r2SCAN-D4//ωB97X-D3(BJ) predicts that the product complex of the gas-phase protolysis Nb((CH3)3CN)(N(CH3)2)3 + HCOOH → Nb((CH3)3CN)(N(CH3)2)2(HCOO) + HN(CH3)2 (S = 0) (remark: not checked against measurements) has an enthalpy minus the summed enthalpies of the isolated reactants, all at 298 K of -155.8 kJ mol⁻¹.

PBE0-D3(BJ)//ωB97X-D3(BJ) gives the gas-phase dissociative electron attachment e⁻ + AsH2Et → AsH2⁻ + C2H5 (remark: not checked against measurements) a 0 K thermochemical limit for the reaction of 1.34 eV.